compound  space group  case  functional  remark  result
OsCs2Cl6  Fm-3m, No. 225  (111)-oriented surface, 11.7 Å film  DFT-LDA  -  magnetic moment 0.2 μB/atom
GaInLaCa  F-43m, No. 216  -  HSE  doubtful: it includes the strain energy of another functional's geometry  enthalpy of formation -0.5 eV/atom